Crystal & Case & Method & Remark & Result \\
\hline
a-HfO$_2$ (6.7 OH/nm²) bearing O-MoO$_2$Br* from O-H* + MoO$_2$Br$_2$ → O-MoO$_2$Br* + HBr & H2 adsorbed, 1.19 nm² cell & transition-state theory on r2SCAN+rVV10 & not checked against measurements; one patch of a glass that a learned potential made & Arrhenius activation energy E$_a$,des for desorption of the intact molecule, T = 250 °C 0.04 eV; log10 of the frequency factor for molecular desorption in s⁻¹ at 250 °C 13.1; base-10 logarithm of the rate constant for desorption of the intact molecule in s⁻¹ at 150 °C 12.6; base-10 logarithm of the rate constant for desorption of the intact molecule in s⁻¹ at 250 °C 12.7; base-10 logarithm of the rate constant for desorption of the intact molecule in s⁻¹ at 350 °C 12.7; base-10 logarithm of the rate constant for desorption of the intact molecule in s⁻¹ at 450 °C 12.7 \\
bare TiN(100) & MoCl5 adsorbed on a full inhibitor layer of ethanethiol (bound by EtSH → C2H5S* + ½ H2; 5.0 per nm²), less one molecule per cell,, 1.78 nm² cell & transition-state theory on rev-vdW-DF2//r2SCAN+rVV10 & not checked against measurements; with estimated vibrations & Arrhenius activation energy E$_a$,des for desorption of the intact molecule, T = 400 °C 2.95 eV; base-10 logarithm of the rate constant for desorption of the intact molecule in s⁻¹ at 250 °C -9.2; base-10 logarithm of the rate constant for desorption of the intact molecule in s⁻¹ at 400 °C -2.8; base-10 logarithm of the rate constant for desorption of the intact molecule in s⁻¹ at 550 °C 1.2 \\